DFT results

low quartz (SiO2), point defect Pd_Si, net spin 1 μB at charge -1 and 0 μB at charge -2, in a metastable form at charge -1 by DD-r²SCAN (remark: a lower state was found; such values missed their lab check) -> relaxation energy (charge -1, from the geometry of charge -2) 1.26 eV, Huang Rhys factor (charge -1, from the geometry of charge -2) 50, effective phonon energy (charge -1, along the -1/-2 configuration coordinate) 19 meV, relaxation energy (charge -2, from the geometry of charge -1) 1.30 eV, Huang Rhys factor (charge -2, from the geometry of charge -1) 40, effective phonon energy (charge -2, along the -1/-2 configuration coordinate) 26 meV
GeSi3 in P-4m2, Ir on Si's site, an ordered alloy, on the 1c site with 4 Si neighbours at a mean 2.36 Å by HSE (remark: unreliable, as a larger cell changes the relaxation energy greatly; this method missed its lab check on levels) -> relaxation energy (electron capture at charge +1) 0.19 eV, mean phonon energy (electron capture at charge +1) 29 meV
zinc blende Si0.5Ge0.5, (V_Ge + F_i) complex, an ordered alloy, net spin 2 μB at charge -1 and 1 μB at charge -2 by HISS (remark: the spin is unsure; such values missed their lab check) -> relaxation energy (charge -1, from the geometry of charge -2) 0.17 eV, Huang Rhys factor (charge -1, from the geometry of charge -2) 17, effective phonon energy (charge -1, along the -1/-2 configuration coordinate) 10 meV, relaxation energy (charge -2, from the geometry of charge -1) 0.20 eV, Huang Rhys factor (charge -2, from the geometry of charge -1) 15, effective phonon energy (charge -2, along the -1/-2 configuration coordinate) 13 meV
4H-SiC in P6_3mc, hexagonal, point defect Os_Si, on the hexagonal site of Si, net spin 0 μB at charge 0 and 1 μB at charge -1 by HSE (remark: such values missed their lab check) -> relaxation energy (charge 0, from the geometry of charge -1) 0.27 eV, Huang Rhys factor (charge 0, from the geometry of charge -1) 3.0, effective phonon energy (charge 0, along the 0/-1 configuration coordinate) 77 meV, relaxation energy (charge -1, from the geometry of charge 0) 0.25 eV, Huang Rhys factor (charge -1, from the geometry of charge 0) 2.9, effective phonon energy (charge -1, along the 0/-1 configuration coordinate) 75 meV
hexagonal La2O3 in P-3m1, trigonal, point defect V_O, on the O site with 6 La neighbours at a mean 2.73 Å, net spin 0 μB at charge 0 and 1 μB at charge -1 by HSE (remark: one charge is never the lowest (negative U); from an extrapolated curve; such values missed their lab check) -> relaxation energy (charge -1, from the geometry of charge 0) 0.85 eV, Huang Rhys factor (charge -1, from the geometry of charge 0) 25
baddeleyite-type HfO2, point defect As_Hf, net spin 1 μB at charge -2 and 0 μB at charge -3 by HISS (remark: one charge is never the lowest (negative U); the same atoms are lower as another defect; such values missed their lab check) -> relaxation energy (charge -2, from the geometry of charge -3) 1.36 eV, Huang Rhys factor (charge -2, from the geometry of charge -3) 45, effective phonon energy (charge -2, along the -2/-3 configuration coordinate) 26 meV, relaxation energy (charge -3, from the geometry of charge -2) 1.34 eV, Huang Rhys factor (charge -3, from the geometry of charge -2) 40, effective phonon energy (charge -3, along the -2/-3 configuration coordinate) 29 meV
wurtzite ZnO in P6_3mc, hexagonal, point defect N_i, net spin 0 μB at charge +3 and 1 μB at charge +2 by r²SCAN (remark: the same atoms are lower as another defect; a lower electronic state was found; one charge is never the lowest (negative U); one charge would lose its carrier to a band; from an extrapolated curve; such values missed their lab check) -> relaxation energy (charge +2, from the geometry of charge +3) 1.27 eV, Huang Rhys factor (charge +2, from the geometry of charge +3) 49
diamond cubic Si, point defect V_Si, net spin 0 μB at charge 0 and 1 μB at charge -1 by HSE (remark: the spin is unsure; such values missed their lab check) -> relaxation energy (charge 0, from the geometry of charge -1) 0.18 eV, Huang Rhys factor (charge 0, from the geometry of charge -1) 13, effective phonon energy (charge 0, along the 0/-1 configuration coordinate) 14 meV, relaxation energy (charge -1, from the geometry of charge 0) 0.22 eV, Huang Rhys factor (charge -1, from the geometry of charge 0) 14, effective phonon energy (charge -1, along the 0/-1 configuration coordinate) 15 meV